{"compound": "Ca2Ti2SO5", "space_group": "Fmm2", "method": "BEEF-vdW", "remark": "doubtful: it includes the strain energy of another functional's geometry", "energy of mixing from CaTiO3 and CaTiS3 in the I4/mcm structure [meV/atom]": -22.71}